Simulation summary

NbPd6Cu intermetallic (space group P4/mmm) was studied in DFT-HSE06, where its electronic density of states near the Fermi level (within about 0.4 eV) equals 0.497 states/eV per atom. the titanium niobium germanide TiNb4Ge3 (space group I4/mcm) was studied in MS1, where its electronic density of states near the Fermi level (within about 0.4 eV) equals 0.605 states/eV per atom. Within SOGGA, Ta3Nb3Pt2 (space group R32) is found to have an electronic density of states near the Fermi level (within about 0.4 eV) of 1.001 states/eV per atom. A neutral V(Pd) center (site 2 of 3) in HfPd5In4 intermetallic (space group P4/mmm) (40-atom simulation cell) was studied in r²SCAN+SOC, where its electronic density of states near the Fermi level (within about 0.4 eV) equals 0.345 states/eV per atom. Within DFT-PBEsol, Al substituting for Cr in L12 CrPt3 (space group Pm-3m) (1 in 8) is found to have an electronic density of states near the Fermi level (within about 0.4 eV) of 1.050 states/eV per atom, a spin polarisation of the electronic states near the Fermi level of 57.68 %, a net spin magnetization integrated over the cell of 18.41 Bohr magnetons and a highest spin moment of any atom of 2.711 Bohr magnetons. Ag substituting for Cu in Cu2InFeSe4 (space group I-42m) (1 in 8) was studied in DFT-r2SCAN, where its electronic density of states near the Fermi level (within about 0.4 eV) equals 0.357 states/eV per atom, its spin polarisation of the electronic states near the Fermi level equals -15.71 %, its net spin magnetization integrated over the cell equals 18.28 Bohr magnetons and its highest spin moment of any atom equals 3.594 Bohr magnetons. Within DFT-r2SCAN, the hafnium molybdenum nitride Hf2MoN3 (space group P-6m2) is found to have an electronic density of states near the Fermi level (within about 0.4 eV) of 0.518 states/eV per atom. 1T-NbS2 (space group P-3m1) was studied in r²SCAN+rVV10, where its electronic density of states near the Fermi level (within about 0.4 eV) equals 0.522 states/eV per atom. P substituting for C in Zr4CN3 (space group P-1) (1 in 4) was studied in HISS, where its electronic density of states near the Fermi level (within about 0.4 eV) equals 0.248 states/eV per atom. A Pb(Ag) center in Pd5Ag2 intermetallic (space group C2/c) (12.5% Pb substitution) was studied in r²SCAN+SOC, where its electronic density of states near the Fermi level (within about 0.4 eV) equals 1.129 states/eV per atom. the yttrium rhodium antimonide YRhSb (space group F-43m) was studied in DFT-r2SCAN, where its electronic density of states near the Fermi level (within about 0.4 eV) equals 0.871 states/eV per atom. C2N5V2W5 (space group P3m1) was studied in r²SCAN+SOC, where its electronic density of states near the Fermi level (within about 0.4 eV) equals 0.317 states/eV per atom. the calcium scandium copper germanide CaScCu2Ge2 (space group P-3m1) was studied in r²SCAN+SOC, where its electronic density of states near the Fermi level (within about 0.4 eV) equals 0.345 states/eV per atom. An Ag(Ni) center (site 1 of 4) in FeNi7 intermetallic (space group P-6m2) (3.57% Ag substitution) was studied in DFT (LDA) (remark: doubtful: differences from other cells or methods may come from unequal k-meshes, smearings or other settings), where its electronic density of states near the Fermi level (within about 0.4 eV) equals 1.492 states/eV per atom, its spin polarisation of the electronic states near the Fermi level equals -55.11 % and its net spin magnetization integrated over the cell equals 25.57 Bohr magnetons. An Ag(Co) center (next to 4 Mn and 8 Ni) in MnFeCo2Ni4 intermetallic (space group P4/mmm) (substituted fraction x = 1/8) was studied in DFT (LDA), where its electronic density of states near the Fermi level (within about 0.4 eV) equals 1.122 states/eV per atom, its spin polarisation of the electronic states near the Fermi level equals -16.23 %, its net spin magnetization integrated over the cell equals 43.03 Bohr magnetons and its highest spin moment of any atom equals 3.120 Bohr magnetons. Within DFT-HSE06, the zinc gold gallium antimonide Zn2Au10Ga9Sb9 (space group P31m) (closely spaced dopants) is found to have an electronic density of states near the Fermi level (within about 0.4 eV) of 0.310 states/eV per atom.